## aqueous [MoO(C2H4NO2)(OH)2(H2O)], octahedral, doublet, ligand bound by 1 amine N and 1 carboxyl O; ligand, in any protonation state: glycinate
B3LYP-D4/C-PCM with 12 explicit outer waters results
number of hydrogen bonds accepted from the outer waters: 6